At the LDA level, a (101)-cut slab of NiCu (about 8 Å thick ({111} on the underlying cubic axes), with Ru for the outermost Cu) shows a work function Φ of 5.7 eV. At the PBEsol level, the (100) surface of Mn2Al5 (space group P4/mbm) (4.4 Å film) shows a work function Φ of 4.2 eV. According to LDA, the (100) surface of Sr2Pt2Cd (space group Immm) (4.5 Å film) has a work function Φ of 3.4 eV. At the PBE level, the (100) surface of ZrCuSiP (space group P4/nmm) (7.1 Å film) shows a work function Φ of 4.7 eV. According to LDA, the (0001) surface of Ni2In3 (space group P-3m1) (10.5 Å film) has a work function Φ of 4.4 eV. According to r²SCAN, the (10-10) surface of hexagonal close-packed Al (7.4 Å film) has a work function Φ of 4.3 eV. Experiment gives Al (Fm-3m) a work function of 4.24 eV (298 K, contact potential difference). At the PBE level, a (110)-cut slab of HfC (about 10 Å thick, with Zr for the outermost Hf) shows a work function Φ of 3.3 eV. According to PBEsol, the (010) surface of HfTiSi4 (space group Amm2) (5.4 Å film) has a work function Φ of 4.6 eV. According to r²SCAN, a sheet of Ta3NbS8 has a work function Φ of 6.1 eV. At the optB88-vdW level, the (100) surface of WGeSi (space group I4mm) (4.9 Å film) shows a work function Φ of 4.8 eV. At the PBEsol level, the (10-10) surface of α-Hf (10.9 Å film) shows a work function Φ of 4.0 eV. Measurements on Hf (hcp, P63/mmc) find a work function of 3.9 eV (photoemission). At the optB86b-vdW level, the (11-20) surface of theta-TaN (8.8 Å film) shows a work function Φ of 4.7 eV. Experimentally, TaN (phase not stated) has a work function of 4.3 eV (film, approximate, gate metal). According to PBEsol+D3, the (11-20) surface of AuCuSn2 (space group P-3m1) (6.3 Å film) has a work function Φ of 4.3 eV. At the LDA level, the (110) surface of W2Mo (space group Cmme) (3.8 Å film) shows a work function Φ of 4.5 eV. At the PBE level, a (001) film of InAs (about 14 Å thick, with P for the outermost As) shows a work function Φ of 4.5 eV. According to r²SCAN, the (11-20) surface of SiC (space group R3m) (4.6 Å film) has a work function Φ of 5.1 eV. As measured, SiC (alpha, P63mc) has a work function of 4.6 eV (300 K).